Computed values

Q: What does PBEsol on HSE06 bands + SOC give for ordered Mg0.5Zn0.5Te in R3m, no. 160 (remark: doubtful)?
A: The hole mobility within the (001) plane at 300 K is 76.76 cm2/V·s, the hole drift mobility μp (∥ c, T = 300 K) is 43.34 cm2/V·s, the hole mobility at 300 K averaged over directions in the strained plane is 76.76 cm2/V·s and the p-type carrier mobility at 300 K, perpendicular to the plane of applied strain is 43.34 cm2/V·s.

Task: estimate the r²SCAN+rVV10 result for ReSeS in P2/m, no. 10.
Answer: average of the 6 shortest interatomic distances from the Re site 2.465 Å

Task: estimate the HSE06 result for TiCu2Ga in P63/mmc.
Answer: E_f -0.20 eV atom⁻¹

Task: estimate the vdW-DF2 result for In2Al2AsSb3 in Pmm2.
Answer: shear modulus (VRH average) 21.67 GPa, modulus of elasticity (Hill average) 54.15 GPa, Poisson's ratio νH in the Hill approximation 0.250, estimated Vickers hardness (empirical correlation) 3.272 GPa, longitudinal sound velocity vl (polycrystalline) 3.828 km s⁻¹ and aggregate shear-wave velocity VS 2.211 km s⁻¹